DFT results

[r2SCAN+rVV10 on r2SCAN geometries] (101) face of α-cristobalite SiO2 hydroxylated with 4.9 single Si–OH per square nanometre, one impact of a neutral 50 eV Ar atom, incident along the normal, aimed at a point 0.1 Å from the highest Si atom, on a line that passes 0.87 Å from O at the top and 1.68 Å from H 0.1 Å above the top, slab at 0 K (remark: not checked against measurements; a longer run might end differently; one trajectory, not a mean): total-energy difference, final state (relaxed slab, departed species at rest) minus initial state (undisturbed slab, free projectile) = 6.84 eV